{"compound": "Cu3Zn(P2O7)2", "space_group": "No. 14", "method": "r2SCAN shifted to the HSE06 gap", "onset of direct absorption at 1 per μm [eV]": 3.95, "calculated onset above band gap [eV]": 0.02, "onset of direct absorption at 10 per μm [eV]": 4.40, "direct absorption at 589 nm [per μm]": 0.00, "efficiency of an ideal solar cell 0.5 μm thick by direct absorption [%]": 0.0}
{"compound": "YHf3Pd12", "space_group": "No. 123", "method": "r²SCAN", "states at Fermi level with spin-orbit coupling [per eV per atom]": 0.09}